DFT results

yttrium zirconium oxide YZrO3 (space group C2, no. 5); r²SCAN (remark: signs depend on the cell's orientation); piezoelectric strain tensor component d34: 8.9 pC/N; piezoelectric strain tensor component d36: 1.3 pC/N
ordered Ga0.75Al0.25P (space group I-42m, no. 121); r²SCAN (remark: signs depend on the cell's orientation); piezoelectric strain tensor component d14: 1.4 pC/N; piezoelectric strain tensor component d36: 1.4 pC/N
BeSiP2 (space group I-42d, no. 122); r²SCAN (remark: signs depend on the cell's orientation); piezoelectric strain tensor component d14: -1.9 pC/N; piezoelectric strain tensor component d36: -1.6 pC/N
mercury cadmium sulfide HgCd2S3 (space group Cc, no. 9); r²SCAN+rVV10 and r²SCAN (remark: signs depend on the cell's orientation); piezoelectric strain tensor component d31: 5.7 pC/N; piezoelectric strain tensor component d32: 6.1 pC/N; piezoelectric strain tensor component d33: -11.7 pC/N; piezoelectric strain tensor component d35: -0.5 pC/N
ordered Sr0.5Ca0.5TiN2 (space group P4mm, no. 99); r²SCAN (remark: signs depend on the cell's orientation); piezoelectric strain tensor component d15: -21.0 pC/N; piezoelectric strain tensor component d31: -0.7 pC/N; piezoelectric strain tensor component d33: 1.3 pC/N
magnesium beryllium aluminum oxide Mg3BeAl8O16 (space group P63mc, no. 186); r²SCAN (remark: signs depend on the cell's orientation); piezoelectric strain tensor component d15: -0.2 pC/N; piezoelectric strain tensor component d31: 0.1 pC/N; piezoelectric strain tensor component d33: -0.1 pC/N
NiV3O8 (space group P1); r²SCAN+U and HSE06 (remark: signs depend on the cell's orientation); piezoelectric strain tensor component d31: 1.2 pC/N; piezoelectric strain tensor component d32: -1.2 pC/N; piezoelectric strain tensor component d33: 3.8 pC/N; piezoelectric strain tensor component d34: -4.5 pC/N; piezoelectric strain tensor component d35: 0.9 pC/N; piezoelectric strain tensor component d36: 2.6 pC/N
silver vanadium selenide Ag3VSe4 (space group P-43m, no. 215); r²SCAN+rVV10 and r²SCAN (remark: signs depend on the cell's orientation); piezoelectric strain tensor component d14: -25.1 pC/N
WTe3O12 (space group P2, no. 3); r²SCAN (remark: signs depend on the cell's orientation); piezoelectric strain tensor component d34: -1.7 pC/N; piezoelectric strain tensor component d36: 1.4 pC/N
AgMn2InSe4 (space group I-42m); r²SCAN+rVV10 and HSE06 (remark: signs depend on the cell's orientation); piezoelectric strain tensor component d14: -10.0 pC/N; piezoelectric strain tensor component d36: -7.9 pC/N
MgCd2S3 (space group Cmc21); r²SCAN (remark: signs depend on the cell's orientation); piezoelectric strain tensor component d15: -12.7 pC/N; piezoelectric strain tensor component d24: -12.7 pC/N; piezoelectric strain tensor component d31: -4.9 pC/N; piezoelectric strain tensor component d32: -5.0 pC/N; piezoelectric strain tensor component d33: 9.8 pC/N
Mn4P6ON12 (space group I-43m, no. 217); r²SCAN and HSE06 (remark: signs depend on the cell's orientation); piezoelectric strain tensor component d14: 1.8 pC/N
NiCoTeO6 (space group P42nm); PBEsol+U (remark: signs depend on the cell's orientation); piezoelectric strain tensor component d15: 1.4 pC/N; piezoelectric strain tensor component d31: -0.1 pC/N; piezoelectric strain tensor component d33: 0.0 pC/N
Sr2ZnSnO5 (space group Cmc21); r²SCAN (remark: signs depend on the cell's orientation); piezoelectric strain tensor component d15: 0.6 pC/N; piezoelectric strain tensor component d24: -1.3 pC/N; piezoelectric strain tensor component d31: 1.4 pC/N; piezoelectric strain tensor component d32: -7.7 pC/N; piezoelectric strain tensor component d33: 30.7 pC/N
inverse spinel nickel aluminate (space group P4122, no. 91); r²SCAN+U and HSE06 (remark: signs depend on the cell's orientation); piezoelectric strain tensor component d14: 0.2 pC/N
kuksite (Pb3Zn3(TeO6)(PO4)2); r²SCAN (remark: signs depend on the cell's orientation); piezoelectric strain tensor component d11: 7.4 pC/N; piezoelectric strain tensor component d14: 10.5 pC/N
chromium oxyhydroxide (CrO(OH)) (space group R3m, no. 160); r²SCAN+U+rVV10 and HSE06 (remark: signs depend on the cell's orientation); piezoelectric strain tensor component d15: 7.8 pC/N; piezoelectric strain tensor component d22: -0.2 pC/N; piezoelectric strain tensor component d31: 1.0 pC/N; piezoelectric strain tensor component d33: 16.9 pC/N
manganese gallium molybdenum oxide MnGaMoO6 (space group P42nm, no. 102); r²SCAN+U and HSE06 (remark: signs depend on the cell's orientation); piezoelectric strain tensor component d15: -2.2 pC/N; piezoelectric strain tensor component d31: -0.5 pC/N; piezoelectric strain tensor component d33: 0.4 pC/N
silver gallium sulfide AgGa5S8 (space group P-42m, no. 111); r²SCAN (remark: signs depend on the cell's orientation); piezoelectric strain tensor component d14: -5.6 pC/N; piezoelectric strain tensor component d36: -2.6 pC/N
ordered ZnTe0.5S0.5 (space group Cm, no. 8); r²SCAN (remark: signs depend on the cell's orientation); piezoelectric strain tensor component d31: 0.0 pC/N; piezoelectric strain tensor component d32: 0.6 pC/N; piezoelectric strain tensor component d33: 0.0 pC/N; piezoelectric strain tensor component d35: 0.6 pC/N
NaVO2F2 (space group P21, no. 4); r²SCAN (remark: signs depend on the cell's orientation); piezoelectric strain tensor component d34: 6.2 pC/N; piezoelectric strain tensor component d36: -0.2 pC/N
gadolinium lutetium oxide Gd3Lu5O12 (space group P1, no. 1); r²SCAN and HSE06 (remark: signs depend on the cell's orientation); piezoelectric strain tensor component d21: -0.1 pC/N; piezoelectric strain tensor component d22: -0.1 pC/N; piezoelectric strain tensor component d23: 0.3 pC/N; piezoelectric strain tensor component d24: 0.1 pC/N; piezoelectric strain tensor component d25: 0.1 pC/N; piezoelectric strain tensor component d26: 0.3 pC/N
Na2Ca3Ta2O9 (space group R32); r²SCAN (remark: signs depend on the cell's orientation); piezoelectric strain tensor component d11: 2.9 pC/N; piezoelectric strain tensor component d14: -4.7 pC/N
Cd3BeTe4 (space group P-43m); r²SCAN+rVV10 and r²SCAN (remark: signs depend on the cell's orientation); piezoelectric strain tensor component d14: 2.3 pC/N
MgMnO(PO4) (space group Cc, no. 9); r²SCAN+U and HSE06 (remark: signs depend on the cell's orientation); piezoelectric strain tensor component d31: -3.3 pC/N; piezoelectric strain tensor component d32: 3.4 pC/N; piezoelectric strain tensor component d33: -4.6 pC/N; piezoelectric strain tensor component d35: 3.3 pC/N
Cu2Mg(PO4)2 (space group P1, no. 1); r²SCAN and HSE06 (remark: signs depend on the cell's orientation); piezoelectric strain tensor component d31: -0.5 pC/N; piezoelectric strain tensor component d32: -1.3 pC/N; piezoelectric strain tensor component d33: 0.2 pC/N; piezoelectric strain tensor component d34: 1.4 pC/N; piezoelectric strain tensor component d35: 2.7 pC/N; piezoelectric strain tensor component d36: -0.1 pC/N
barium scandium aluminum selenide Ba2ScAlSe5 (space group Cmc21, no. 36); r²SCAN+rVV10 and r²SCAN (remark: signs depend on the cell's orientation); piezoelectric strain tensor component d15: 1.5 pC/N; piezoelectric strain tensor component d24: -0.1 pC/N; piezoelectric strain tensor component d31: -0.7 pC/N; piezoelectric strain tensor component d32: 10.9 pC/N; piezoelectric strain tensor component d33: -7.8 pC/N
Ca4SbPO (space group I4mm, no. 107); r²SCAN (remark: signs depend on the cell's orientation); piezoelectric strain tensor component d15: -1.4 pC/N; piezoelectric strain tensor component d31: -1.8 pC/N; piezoelectric strain tensor component d33: 8.5 pC/N
yttrium scandium oxide Y3ScO6 (space group Cmc21, no. 36); r²SCAN (remark: signs depend on the cell's orientation); piezoelectric strain tensor component d15: 1.2 pC/N; piezoelectric strain tensor component d24: 6.7 pC/N; piezoelectric strain tensor component d31: -1.4 pC/N; piezoelectric strain tensor component d32: 1.4 pC/N; piezoelectric strain tensor component d33: -0.5 pC/N
MgCdSn2As4 (space group I-4); r²SCAN+rVV10 and r²SCAN (remark: signs depend on the cell's orientation); piezoelectric strain tensor component d14: -1.9 pC/N; piezoelectric strain tensor component d15: 0.9 pC/N; piezoelectric strain tensor component d31: 0.7 pC/N; piezoelectric strain tensor component d36: -0.3 pC/N
BiGeSbO6 (space group P312); r²SCAN (remark: signs depend on the cell's orientation); piezoelectric strain tensor component d14: 2.2 pC/N; piezoelectric strain tensor component d22: -2.0 pC/N
aluminium phosphate (AlPO4) (space group P21, no. 4); r²SCAN (remark: signs depend on the cell's orientation); piezoelectric strain tensor component d14: 0.5 pC/N; piezoelectric strain tensor component d16: 2.5 pC/N; piezoelectric strain tensor component d21: 2.0 pC/N; piezoelectric strain tensor component d22: -2.2 pC/N; piezoelectric strain tensor component d23: 1.4 pC/N; piezoelectric strain tensor component d25: -2.1 pC/N